First-principles data

initially bare Si0.5Ge0.5(100), with buckled dimers (p(2×2)), after adsorbing 6.5 HCl per nm², 1.23 nm² cell / r2SCAN+rVV10 (remark: a rebuilt layer, which a real surface needn't reach; from a provisional projection; one random arrangement of the alloy) / average ICOHP per intact back bond to Ge or Si prior to modification, for surface Si subsequently coordinated by 1 added H -5.41 eV / ⟨ICOHP⟩ after modification (intact back bonds to Ge and Si, surface Si with 1 added H) -5.50 eV